## YScAlN3 [P3m1], neutral vacant Al site (VAl), 24-atom cell
GGA-PBE results
average nearest-neighbor outward relaxation at the defect site: 0.143 Å
maximum host-atom displacement: 0.161 Å

## IrCoNiAl3 [P4mm], neutral vacant Co site (VCo), 24-atom cell
GGA-PBEsol results
average nearest-neighbor outward relaxation at the defect site: -0.021 Å
maximum host-atom displacement: 0.071 Å

## KFe2As2 [I4/mmm], neutral As-on-Fe antisite, 25-atom cell
LDA results
average nearest-neighbor outward relaxation at the defect site: 0.324 Å
maximum host-atom displacement: 0.330 Å

## ZnMn2Se4 [I4_1/amd], neutral Mn antisite on the Zn site (MnZn), 28-atom cell
GGA-PBE results
average nearest-neighbor outward relaxation at the defect site: -0.001 Å
maximum host-atom displacement: 0.024 Å